According to r2SCAN+rVV10, WRb₂Se₄ (Pnma, no. 62) has a shear modulus of 9.7 GPa, a Young's modulus of 24.5 GPa, a Poisson ratio of 0.27, a density of 4.83 g/cm³, a hydrostatic bulk modulus of 17.5 GPa and a universal anisotropy index of 0.39.